DFT results

crystal  space group  case  method  remark  result  experiment
orthorhombic holmium orthoferrite  -  -  r²SCAN+rVV10  4f moments left out  magnetic moment per atom 0.0 Bohr magnetons per atom  saturation moment per atom 0.0082 μB (orthoferrite, in a saturating field, weak ferromagnetic moment of canted antiferromagnet)
GaTcGe  I4/mmm  -  DFT (r2SCAN)  -  enthalpy of formation -0.1 eV/atom  -
UNi4Pt  F-43m  (100) surface  DFT (r2SCAN)  -  specific surface energy 2.3 J/m^2  -
GaNdTe₂  Cmcm  -  hybrid DFT (HSE06)  4f levels left out  computed VBM–CBM gap 0.0 eV  -